Calculated properties

Task: estimate the DFT (r2SCAN) result for the (112) surface of Mo3Si4 in I4/mmm.
Answer: surface formation energy 2.42 J/m^2

Experiment gives Zr (P63/mmc) a shear modulus of 34 GPa (polycrystal). Experiment gives Zr (hcp, P63/mmc) a Young's modulus of 98 GPa.
Task: estimate the DFT (r2SCAN) result for orthorhombic zirconium (Zr) in #63.
Answer: G-modulus 42 GPa and E 109 GPa

Q: What does r²SCAN+rVV10 give for trigonal molybdenum zinc carbide Mo2Zn2C in #164?
A: The magnetization M is 0.00 Bohr magnetons per atom.

Q: What does hybrid DFT (HSE06) give for monoclinic yttrium silver zirconium fluoride YAgZrF8 in #15?
A: The enthalpy of formation is -3.56 eV per atom.

Q: What does the study of doping limits (r²SCAN+rVV10, against HSE06's band edges) give for orthorhombic barium copper hydride Ba2CuH5 in #40?
A: The upper limit of the Fermi level under n-type doping, measured down from the CBM is 0.49 eV.

Q: What does DFT (r2SCAN) give for Ba2La5As3S4 in R3m?
A: The E_surf for the lowest-energy termination of the most easily formed face is 1.00 J/m^2.

Q: What does DFT (r2SCAN) give for triclinic Ta8Ti3AlLa8CsO40 in #2?
A: The bulk modulus is 37 GPa.

Task: estimate the a learned potential, on a structure that the potential relaxed and DFT didn't result for cubic calcium silver germanide CaAgGe3 in #223.
Answer: equilibrium volume V0 from ML force field relaxation only (no DFT relaxation) 20.98 Å^3/atom, formation energy from a machine-learning potential on its own relaxed structure without DFT relaxation -0.105 eV per atom and MLIP energy above competing phases (MLIP-relaxed structure, no DFT relaxation) 196 meV per atom